DFT results

DFT (r2SCAN) run on Sn4Pb5Te10 (R-3m, rhombohedral) finished: density = 7.14 g/cm³, energy above competing phases = 33 meV/atom, cohesive energy = 2.97 eV/atom, states at Fermi level = 0.53 per eV per atom
DFT (r2SCAN) run on GaCa3N3 (P63/m, hexagonal) finished: density = 3.44 g/cm³, cohesive energy = 4.31 eV/atom
DFT (r2SCAN) run on Sr2ZnGe2O7 (P-421m) finished: density = 4.67 g/cm³, energy above competing phases = -19 meV/atom, cohesive energy = 5.12 eV/atom
r2SCAN+rVV10 run on PbSb2F14 (P-1) finished: density = 4.40 g/cm³, energy above competing phases = 24 meV/atom, cohesive energy = 3.56 eV/atom
r2SCAN+rVV10 run on TaAg3Te4 (P-43m, cubic) finished: density = 6.57 g/cm³, energy above competing phases = 0 meV/atom, cohesive energy = 3.70 eV/atom
DFT (r2SCAN) run on Ga4Rh2ThEr (Amm2, orthorhombic) finished: density = 9.95 g/cm³, energy above competing phases = 45 meV/atom, states at Fermi level = 0.53 per eV per atom
vdW-DF-cx run on NaBiGe2Cl14 (P-31c) finished: density = 2.46 g/cm³, energy above competing phases = 63 meV/atom
DFT (r2SCAN) run on ZnIr2B2 (I4/mmm, tetragonal) finished: density = 14.13 g/cm³, energy above competing phases = 134 meV/atom, cohesive energy = 5.84 eV/atom, states at Fermi level = 0.23 per eV per atom
r2SCAN+rVV10 run on Pt2K2Cs2B (I4/mmm, tetragonal) finished: density = 3.95 g/cm³, energy above competing phases = 52 meV/atom, cohesive energy = 3.28 eV/atom, states at Fermi level = 0.43 per eV per atom
DFT (r2SCAN) run on AlCoFeSi (F-43m, cubic) finished: density = 6.60 g/cm³, energy above competing phases = 20 meV/atom, cohesive energy = 4.81 eV/atom, states at Fermi level = 0.21 per eV per atom
DFT (r2SCAN) run on Mg3Pd (P63cm) finished: density = 3.88 g/cm³, energy above competing phases = 3 meV/atom, cohesive energy = 2.72 eV/atom, states at Fermi level = 0.45 per eV per atom
DFT (r2SCAN) run on Rb2B2As2O7 (R-3m, rhombohedral) finished: density = 4.18 g/cm³, energy above competing phases = 18 meV/atom, cohesive energy = 5.05 eV/atom
r2SCAN+rVV10 run on Na3ErCl6 (Pca21) finished: density = 3.01 g/cm³, energy above competing phases = 7 meV/atom
DFT (r2SCAN) run on Pb2CrO5 (dilead chromate oxide) (C2/m, monoclinic) finished: density = 6.98 g/cm³, energy above competing phases = -30 meV/atom, cohesive energy = 4.59 eV/atom; vs observed: density 7.01 g/cm³ (phoenicochroite)
DFT (r2SCAN) run on Ni2YSi3 (I4/mmm, tetragonal) finished: density = 5.36 g/cm³, cohesive energy = 5.28 eV/atom, states at Fermi level = 0.47 per eV per atom
r2SCAN+rVV10 run on TlRb3Cl4 (Im-3m, cubic) finished: density = 4.35 g/cm³, energy above competing phases = 1 meV/atom, cohesive energy = 3.28 eV/atom